DFT results

| formula | functional | remark | result |
|---|---|---|---|
| ZnSTe (Te fraction 0.375)/MgS interface grown on GaAs(001) | HSE06 + SOC | - | electron barrier from the first layer into the second 0.416 eV; hole barrier from the first layer into the second 2.089 eV; computed first layer's gap 2.030 eV; computed second layer's gap 4.534 eV |
| YMg(110) on top of InAs(110) | r2SCAN+rVV10 | - | shortest distance across 2.77 Å; interface dipole -0.41 eV |
| BaSnO3/Sr0.5Pb0.5Zr0.5Ti0.5O3 on BaSnO3(001) | a dielectric-dependent hybrid + SOC | this method failed a lab check: barrier for electrons | electron barrier from the first layer into the second 1.637 eV |
| Immm Ti3B4(001) on C2/c ZrMo2O8(001) | r2SCAN+rVV10 | - | shortest distance across 1.88 Å; interface dipole -1.45 eV |
| Ca4P2O(001) grown on SnO2(100) | r2SCAN+rVV10 with HSE06 band edges | - | valence offset (film less substrate) 3.25 eV; conduction offset (film less substrate) 2.43 eV |
| fcc Co(100)/Si3Ge(110) [diamond structure (100)] Schottky contact | r2SCAN+rVV10 with HSE06 band edges | this method failed a lab check: a barrier's change between two metals on one substrate | electron barrier 0.53 eV; hole barrier 0.29 eV |
| Ti2AlC(0001) on top of KErTe2(10-14) | r2SCAN+rVV10 | - | shortest distance across 2.75 Å; interface dipole 1.68 eV |
| CoAl(110) bonded to ZrO2(001) (baddeleyite structure) | r2SCAN+rVV10 | this method failed a lab check: a work of adhesion's change between two substrates | work of separation 1.66 J/m²; work of adhesion (at most twice the metal's surface energy) 1.66 J/m²; contact angle 112 degrees |
| NbAs(101)/BPO4(100) Schottky contact | r2SCAN+rVV10 with HSE06 band edges | this method failed a lab check: a barrier's change between two metals on one substrate | electron barrier 3.13 eV; hole barrier 6.50 eV |
| a-Tm0.8Ti0.2O1.6 deposited on GaN | dielectric-dependent PBE0 | a learned potential made the glass; 4f levels left out | computed insulator gap 5.598 eV |
| HoS(100) on top of TiAl3(001) | r2SCAN+rVV10 | - | work of separation 2.59 J/m²; shortest distance across 2.45 Å; contact potential -1.87 eV |
| Al3Ni on amorphous HfSiO4 | r²SCAN | a learned potential made the glass | work function of the parted electrode 4.145 eV; unrelaxed work of separation 1.108 J/m² |